When double perovskite In2MnNiO6(0 1 0) (10.6 Å slab) is calculated with r2SCAN+rVV10, the net magnetization is 0.5 μB per atom.
We ran SCAN+rVV10 on Rh2BiPS2 [P21] (remark: doubtful: it includes the strain energy of another functional's geometry) and found that its alloy formation enthalpy from the P213 parent compounds RhBiS and RhPS is 107.7 meV/atom.
We ran HSE06 on Zr5GaSn2(1 0 0) [I4/mcm, tetragonal] (11.1 Å slab) (remark: doubtful: it includes the strain energy of another functional's geometry) and found that its γ_surf is 1.7 J/m^2.
We ran LDA on Ni2Zn2Ge(10-10) [P-3m1, trigonal] (13.6 Å slab) and found that its workfunction is 4.6 eV.